Simulation summary

According to r²SCAN molecular dynamics, the recoil ejection of F from the surface of initially bare cubic TaN(100), then modified (added F: 5.2 per nm²) (kick along the outward normal to the F atom, which has 1 F-Ta bond to the surface and is outermost, 0.77 nm² cell at 0 K) (remark: not checked against measurements; r2SCAN probably overstates the slab's magnetism) has an estimated asymptotic outward kinetic energy of F for an initial recoil energy of 8.717 eV of 2.68 eV.
According to DFT (r2SCAN), a calcium-on-yttrium substitution (CaY) in orthorhombic YF3 has an unpaired-electron count n_unp at a net charge of 0 of 1 and an unpaired-electron count n_unp at a net charge of -1 of 0.0.
At the rev-vdW-DF2 with HSE06 band edges level, a magnesium-on-aluminum substitution (MgAl) in Ga7AlAs8 (F-43m, no. 216) (ordered alloy, chemical potentials referenced to the elemental phases) (remark: not checked against measurements) shows a defect formation energy with EF halfway between the VBM and CBM of 0.38 eV and a favored charge state for the Fermi level at the gap center of -1 e.
At the RPBE//r²SCAN+rVV10 level, the removal of one surface atom as SiF4(g) on TiSi2(C54)(001), rearranged from the bare surface, at 30.6 adsorbed F per nm² (1.57 nm² supercell) (remark: not checked against measurements; a rebuilt layer, which a real surface needn't reach; an upper bound) shows an energy required for removal at the least strongly held site found, any ligands being taken from the surface of -1.12 eV.